DFT results

Calculations on the (001) surface of alpha-cristobalite SiO2 [P41212] (12.3 Å film) with DFT-PBEsol yield a surface energy σ of 2.06 J m⁻². When SiO2 (amorphous) is measured, the mean surface energy is 0.259 J/m² (296 K, surface enthalpy, dried precipitated silica gel, heat of solution calorimetry).